a single Ru adatom at a B step (with a triangular microfacet), with Cu in every third site of its edge, of Ru(0001) | transition-state theory on RPBE with PBEsol's prefactor (remark: the same calculation in r2SCAN+rVV10 missed its lab check on barriers; functionals disagree on its spin; the added element's arrangement is assumed) | rate per path of hopping along the step's foot (25 °C): 0.0054 s⁻¹ | rate per path of hopping along the step's foot (100 °C): 4.3 s⁻¹ | rate per path of hopping along the step's foot (250 °C): 8600 s⁻¹ | rate per path of hopping along the step's foot (400 °C): 580000 s⁻¹
lone Rh adatom at an A-type step edge on the Rh(111) surface | transition-state theory on r²SCAN+rVV10 with PBEsol's prefactor (remark: this method missed its lab check on barriers; the slab's magnetism may be an artefact) | rate per path of hopping along the step's foot (25 °C): 2.0 s⁻¹ | rate per path of hopping along the step's foot (100 °C): 610 s⁻¹ | rate per path of hopping along the step's foot (250 °C): 420000 s⁻¹ | rate per path of hopping along the step's foot (400 °C): 1.6e+07 s⁻¹
single Ir atom adsorbed at the B step edge (triangular microfacet) of Cu(111) | transition-state theory on RPBE with r²SCAN+rVV10's prefactor (remark: the same calculation in r2SCAN+rVV10 missed its lab check on barriers; the adatom is metastable, as it's lower once it enters or rearranges the surface) | rate per path of hopping along the step's foot (25 °C): 12000 s⁻¹ | rate per path of hopping along the step's foot (100 °C): 560000 s⁻¹ | rate per path of hopping along the step's foot (250 °C): 4.2e+07 s⁻¹ | rate per path of hopping along the step's foot (400 °C): 4.6e+08 s⁻¹
a single Ir adatom at an A step (with a square microfacet), with Si in every second site of its edge, of Ir(111) | transition-state theory on RPBE with r²SCAN+rVV10's prefactor (remark: the same calculation in r2SCAN+rVV10 missed its lab check on barriers; the added element's arrangement is assumed) | rate per path of hopping along the step's foot (25 °C): 3.5e-09 s⁻¹ | rate per path of hopping along the step's foot (100 °C): 5.7e-05 s⁻¹ | rate per path of hopping along the step's foot (250 °C): 3.6 s⁻¹ | rate per path of hopping along the step's foot (400 °C): 1600 s⁻¹